PBEsol ΔSCF on r2SCAN+rVV10 geometries run on clean RuAl(110) surface, surface Ru atom (bonded to 6 Al and 4 Ru, and to 2 Cl of the adsorbate; 0.2 Å above the adsorbate-free surface's top heavy atom) beside reacted SnCl4 (split into Cl2Sn (on Ru) and 2 × Cl (on Al and Ru)), surface coverage 1.00 nm⁻² (remark: its lab check passed, but had no case like this; its calibration, in a metal, may not carry over; other products may be lower) finished: Ru 3d5/2 binding energy (referenced to the Fermi level, calibrated to one measured line) = 278.89 eV